Compound & Case & Theory & Remark & Result \\
\hline
an O vacancy near the interface of amorphous HfO2 on amorphous InGa3Zn2O8 & 0.9 Å into the amorphous HfO2 from interface 2, at a site bonded to 2 Hf + 1 Zn, Fermi level at the VBM of amorphous InGa3Zn2O8, against O2 molecules & HISS & one site in one model; not converged with the cell's size; not checked against measurements & formation energy (q = 0) 5.10 eV \\
TaH2(NH2)Cp2 adsorbed on N-terminated ε-TaN(10-11) & - & rev-vdW-DF2 & this method missed its lab check & formation energy referenced to solid Ta and gas-phase CH$_4$, NH$_3$ and H$_2$ 6.35 eV \\